WCo7 (Pmm2) (+0.5% biaxial strain in the (100) plane) was studied in GGA-PBE, where its density of states within about 0.2 eV of the Fermi energy equals 1.074 states/eV per atom, its spin polarization near the Fermi level equals -35.48 %, its maximum atom-resolved spin moment equals 1.648 Bohr magnetons, its E_strain equals 0.713 meV/atom and its average in-plane stress (tensile positive) equals 1.881 GPa. Within WC, Si5C3Ge2 (I-4m2, no. 119) (at 6 gigapascals) (remark: doubtful: the k-mesh, or the interpolation on it, may be too coarse) is found to have a density of states within about 0.2 eV of the Fermi energy of 0.165 states/eV per atom. Within GGA-PBE, CuIn4 (C2/m) is found to have a density of states within about 0.2 eV of the Fermi energy of 0.465 states/eV per atom. rock-salt ScS (-0.75% (110) biaxial strain) was studied in BLYP, where its density of states within about 0.2 eV of the Fermi energy equals 0.597 states/eV per atom, its average Fermi velocity equals 6.529 10⁵ m/s, its E_strain equals 1.016 meV/atom and its average in-plane stress (tensile positive) equals -1.263 GPa. Within TPSS, La2CoNi (R3m) is found to have a density of states within about 0.2 eV of the Fermi energy of 1.179 states/eV per atom. Within rVV10, Bi-IV (+1.8% shear, axes [010] and [100]) (remark: doubtful: the k-mesh, or the interpolation on it, may be too coarse) is found to have a density of states within about 0.2 eV of the Fermi energy of 0.555 states/eV per atom. Within GGA-PBE, the W-Ir-Cu compound W2IrCu (Pmm2, no. 25) (keeping the W2IrPt lattice) is found to have a density of states within about 0.2 eV of the Fermi energy of 0.690 states/eV per atom, an average Fermi velocity of 3.862 10⁵ m/s, a ħω_p (directional average) of 4.682 eV and a ρ × λ (directional average) of 10.31 10⁻¹⁶ Ω m². Within LDA, the W-Mo compound WMo5 (P4/mmm, no. 123) (-2.4% [001] uniaxial strain) is found to have a density of states within about 0.2 eV of the Fermi energy of 0.583 states/eV per atom, an E_strain of 12.33 meV/atom and a uniaxial stress (+ tensile, − compressive) of -11.01 GPa.